The (110) surface of Rh2NiAl3 [P4/mmm] (8.4 Å film) was studied in MS-B86bl, where its work function equals 4.7 eV. HfTiSi4 (100) [Pmma] (slab thickness = 9.0 Å) was studied in N12, where its work function equals 4.2 eV. The (110) surface of HfZrMoZn [F-43m] (4.7 Å film) was studied in HSEsol+SOC, where its work function equals 4.2 eV. Fe2Al (100) [I4/mmm] (slab thickness = 4.3 Å) was studied in r2SCAN+rVV10, where its work function equals 3.9 eV. Within PBEsol, the (10-10) surface of Ti3Co2Ga3 [P-62m] (5.7 Å film) is found to have a work function of 4.2 eV. Within BEEF-vdW, PdCuZnAl (110) [F-43m] (slab thickness = 10.6 Å) is found to have a work function of 4.9 eV. WRuCu2Al6 (010) [Amm2] (slab thickness = 8.5 Å) was studied in HSE06, where its work function equals 4.5 eV. RhCu5 (10-10) [R32] (slab thickness = 5.1 Å) was studied in PBEsol, where its work function equals 4.6 eV. Within HISS, CeCu2Si2 (100) [I4/mmm] (slab thickness = 6.0 Å) is found to have a work function of 4.1 eV. Within BEEF-vdW, YCo4Sn2Ge4 (100) [I-42m] (slab thickness = 9.8 Å) is found to have a work function of 4.6 eV. The (110) surface of NbCu2 [I4/mmm] (9.6 Å film) was studied in r2SCAN, where its work function equals 4.2 eV. Within PBEsol, Rh3Cu (11-20) [P-6m2] (slab thickness = 6.7 Å) is found to have a work function of 4.7 eV. Within r2SCAN, the (0001) surface of Sr2Ca2Zn3 [R-3m] (8.8 Å film) is found to have a work function of 2.3 eV. CaZn3Ga (100) [I4mm] (slab thickness = 6.3 Å) was studied in r2SCAN, where its work function equals 3.8 eV. The (110) surface of TaCu5 [P4/mmm] (3.8 Å film) was studied in r2SCAN, where its work function equals 4.4 eV. The (001) surface of VP4 [C2/m] (9.8 Å film) was studied in r2SCAN+rVV10, where its work function equals 5.3 eV.